Within r2SCAN on r2SCAN+rVV10 geometries, the reaction Si-O + HBr → Si-Br + H-O of one molecule with one Si-O bond in SiO₂ (amorphous) (one representative site, d(Si–O) = 1.62 Å, ∠Si–O–Si = 128°, attacked Si bound to 4 O, leaving O to 2 Si) (remark: barely checked against measurements; a learned potential made the glass; probably about 0.2 eV too low, to judge by coupled cluster on molecules) is found to have an E_TS (vs. free gas + empty glass) of 1.94 eV and a reaction barrier measured from the molecule's most stable state beside the bond of 0.96 eV. The reaction Hf(NEtMe)4 → C12H31HfN4* + H* (by C-H scission; Hf(NEtMe)4 = tetrakis(ethylmethylamido)hafnium) at a full inhibitor layer of pyridine (bound by pyridine → C5H4N* + ½ H2; 4.7 per nm²) on bare W(110) (1.48 nm² cell) was studied in optB88-vdW//r2SCAN+rVV10 (remark: not checked against measurements; an unconfirmed saddle; the inhibitors move aside, over an unknown barrier), where its apparent activation energy relative to the separated reactants equals 1.30 eV, its reaction barrier from the adsorbed state equals 2.25 eV and its shift of the transition-state energy by the inhibitor, inhibited less uninhibited surface, each at its best site equals 4.03 eV.